Computed values

At the HISS + transition-state theory with r2SCAN prefactors level, an O vacancy in amorphous InGaZnO4 (cooled at 3 K/ps) (168-atom sample no. 2) (remark: a learned potential made the glass; not checked against measurements; corrected for the glass's own relaxation) shows an activation energy Ea for diffusion of the defect with charge +2 between 100 and 400 °C of 1.87 eV and a log10 of the diffusion prefactor in cm²/s (charge +2, 100 to 400 °C) of 1.0.